DFT results

r²SCAN gives LiTi2Fe2Rh4Sn3 (space group I4/mmm, No. 139) a shear modulus G of 70 GPa and a Young's modulus of elasticity of 181 GPa. r²SCAN predicts that Cs4CdSbAs (space group R3m, No. 160) has a shear modulus G of 5 GPa and a Young's modulus of elasticity of 12 GPa. r²SCAN+rVV10 predicts that Li2MgAs2 (space group C2/m, No. 12) has a shear modulus G of 26 GPa and a Young's modulus of elasticity of 68 GPa. r²SCAN+U predicts that SrCuAs (space group P63/mmc, No. 194) has a shear modulus G of 46 GPa and a Young's modulus of elasticity of 111 GPa. r²SCAN+rVV10 predicts that HgSnAs2 (space group R-3m, No. 166) has a shear modulus G of 30 GPa and a Young's modulus of elasticity of 80 GPa. r²SCAN+U predicts that MgCd2FeSn2O8 (space group C2, No. 5) has a shear modulus G of 47 GPa and a Young's modulus of elasticity of 126 GPa. r²SCAN+rVV10 predicts that Tc(NH3)2O(OH)2 (space group C2) has a shear modulus G of 24 GPa and a Young's modulus of elasticity of 63 GPa. r²SCAN gives GeSiO4 (space group P2/c, No. 13) a shear modulus G of 186 GPa and a Young's modulus of elasticity of 460 GPa. r²SCAN+rVV10 gives SnSb2Te (space group R-3m, No. 166) a shear modulus G of 20 GPa and a Young's modulus of elasticity of 50 GPa. r²SCAN+U gives Ni2V2O7 (space group Fdd2, No. 43) a shear modulus G of 21 GPa and a Young's modulus of elasticity of 59 GPa. r²SCAN gives CuGa2PN4 (space group I-42m, No. 121) a shear modulus G of 105 GPa and a Young's modulus of elasticity of 270 GPa. r²SCAN gives La2ScAlO6 (space group P21/c, No. 14) a shear modulus G of 97 GPa and a Young's modulus of elasticity of 246 GPa.